Computed values

Within r²SCAN, beta-Si3N4 (P63/m) (started as P63) (remark: doubtful: it includes the strain energy of another functional's geometry) is found to have a relative energy vs. the P31c polymorph of -3.07 meV atom⁻¹.